{"compound": "monoclinic PtCu5", "space_group": "P2/m", "method": "DFT-HSE06", "volume [Å³ per atom]": 12.5}
{"compound": "ZnHfN2", "space_group": "R-3m", "method": "DFT-PBEsol", "hole mass (harmonic mean over directions) [m_e]": 0.583, "shear modulus (Hill average) [GPa]": 56.34, "Young's modulus (Hill average) [GPa]": 155.3, "elastic constant C11 [GPa]": 456.6, "elastic constant C12 [GPa]": 139.4}
{"compound": "RhPb2", "space_group": "Fm-3m", "method": "DFT-HSE06", "formation energy [eV per atom]": -0.18}
{"compound": "monoclinic KHS", "space_group": "P21/m", "method": "DFT-PBEsol", "static dielectric constant": 6.7}